HISS predicts that a Na–C defect pair (Na<sub>i</sub>–C<sub>Si</sub>) in silicon (Si) (overall spin moment 1 μB when the defect charge is 0, 0 μB when it is -1) (remark: one charge is never the lowest (negative U); the pair isn't bound at some charges; such values missed their lab check) has a vertical emission energy for recombination of a conduction band electron with the defect in charge state 0 of 0.17 eV, a vertical optical ionization energy, electron to the conduction band, initial charge state -1 of 0.61 eV, a vertical emission energy for radiative capture of a hole by the defect in charge state -1 of 0.81 eV and a vertical valence-band-to-defect transition energy, initial charge 0 of 1.25 eV.
HISS gives Si-site Ag in β-silicon carbide (overall spin moment 3 μB when the defect charge is 0, 2 μB when it is -1) (remark: the spin is unsure; such values missed their lab check) a vertical emission energy for recombination of a conduction band electron with the defect in charge state 0 of 0.55 eV, a vertical optical ionization energy, electron to the conduction band, initial charge state -1 of 1.12 eV, a vertical emission energy for radiative capture of a hole by the defect in charge state -1 of 1.63 eV and a vertical valence-band-to-defect transition energy, initial charge 0 of 2.20 eV.
HISS predicts that interstitial O in wurtzite AlN (P63mc) (net spin 1 μB at charge +1 and 0 μB at charge 0) (remark: the same atoms are lower as another defect; such values missed their lab check) has a vertical emission energy for recombination of a conduction band electron with the defect in charge state +1 of 3.67 eV and a vertical valence-band-to-defect transition energy, initial charge +1 of 2.94 eV.
DD-r2SCAN predicts that Ti-site Ir in rutile titanium dioxide (P4<sub>2</sub>/mnm, #136) (overall spin moment 2 μB when the defect charge is +3, 3 μB when it is +2) (remark: the spin is unsure; depends on the cell's size; such values missed their lab check) has a vertical emission energy for recombination of a conduction band electron with the defect in charge state +3 of 2.41 eV.